ordered Zr0.5Ti0.5N (No. 164) was studied in DFT-LDA (remark: doubtful: it includes the strain energy of another functional's geometry), where its E_f equals -2.20 eV atom⁻¹. HfMoN2 (No. 187) was studied in DFT (PBEsol), where its lattice parameter along the a axis equals 3.610 Å and its cell parameter along the c axis equals 4.384 Å. Within r²SCAN+SOC, the (0001) surface plane of Ba3MnN3 (No. 176) (film 5.4 angstroms in thickness) is found to have a DOS within ~0.2 eV of E_F of 0.506 states/eV per atom, a largest local spin magnetic moment μ_spin of 0.525 Bohr magnetons and a largest absolute orbital contribution to an atom's magnetic moment of 0.017 Bohr magnetons. A neutral S interstitial in In2STe2 (Fdd2) (30-atom cell) was studied in hybrid DFT (HSE06), where its theoretical largest gap near E_F equals 1.893 eV and its theoretical HOMO-LUMO energy gap ΔE_HL equals 1.893 eV. The (001) surface plane of Sc2TaNbGe2 (No. 115) (film 14.7 angstroms in thickness) was studied in r²SCAN+SOC, where its DOS within ~0.2 eV of E_F equals 0.830 states/eV per atom. The (11-20) surface of YCuSi (P-6m2) (8.1 Å film) was studied in PET-OMat-S (machine-learned potential), where its surface energy equals 1.50 J/m^2. RhAl3S6 (R-3) was studied in hybrid DFT (HSE06), where its electron effective mass equals 0.66 m_0. AlGa7Ge4O20 (P2) was studied in DFT (PBEsol), where its electron effective mass equals 0.30 m_0. Sn substituting for Mn in Ca3MnNiO6 (R-3c) (1 in 4) was studied in PBEsol+DMFT (remark: not the ground state), where its max. long-lived d moment (PM state) equals 2.927 Bohr magnetons and its largest instantaneous d-electron local moment equals 3.126 Bohr magnetons. The (010) surface plane of CdZnSeTe (No. 9) (film 4.3 angstroms in thickness) was studied in GW (G0W0 from r²SCAN), where its theoretical band gap equals 4.23 eV. BaPbZr2O6 (No. 44) was studied in hybrid DFT (HSE06), where its mean atomic volume equals 14.7 Å3/atom. Within r²SCAN+SOC, the (100) surface plane of Sr3BiS4 (No. 139) (film 6.0 angstroms in thickness) (remark: doubtful) is found to have a work function φ of 2.48 eV. Within hybrid DFT (HSE06), Cr12Sn3Si (Fm-3) is found to have a theoretical band gap of 0.00 eV. Within DFT (PBEsol), Sn on the Ga site (SnGa) in CaRh2GaSi (No. 107) (site fraction 1/5) is found to have a DOS within ~0.4 eV of E_F of 0.389 states/eV per atom. Within PBEsol+SOC, the (100) surface plane of Fe7Si (No. 139) (film 3.9 angstroms in thickness) is found to have a magnetization M of 2.07 μB per atom. Within hybrid DFT (HSE06), Rh3Ni2CuAl6 (No. 12) is found to have a theoretical band gap of 0.00 eV. BaSrUNiO6 (No. 216) was studied in DFT (PBEsol), where its mean atomic volume equals 13.7 Å3/atom. Within HSE12s, Y3NiAl3Ge2 (No. 189) is found to have a theoretical band gap of 0.00 eV. Within HISS, SnGeTe2 (Fdd2) is found to have a theoretical largest gap near E_F of 0.740 eV and a theoretical HOMO-LUMO energy gap ΔE_HL of 0.740 eV. Within DFT (r2SCAN), a neutral Fe vacancy in Cr2FeGaN (P4/mmm) (30-atom cell) (remark: doubtful: the cell may not be fully relaxed) is found to have a largest host-atom relaxation distance of 0.155 Å. The (11-20) surface plane of RbMgCrBr6 (No. 149) (film 13.3 angstroms in thickness) was studied in hybrid DFT (HSE06), where its magnetization M equals 0.33 μB per atom. The (110) surface of Ta5WRu4 (P4/mmm) (6.8 Å film) was studied in DFT (PBEsol), where its work function φ equals 4.71 eV. Within evGW@r²SCAN, Ge substituting for B in BaBF5 (Pmn21) (1 in 4) (remark: doubtful) is found to have a theoretical largest gap near E_F of 5.933 eV. Within optB88-vdW, the (100) surface of TiNb2As (I-4) (10.2 Å film) is found to have a DOS within ~0.2 eV of E_F of 0.915 states/eV per atom.